Simulation summary

YMnTe3 in Pnma, orthorhombic
functional: r2SCAN+rVV10
average volume per atom: 26.6 Å3/atom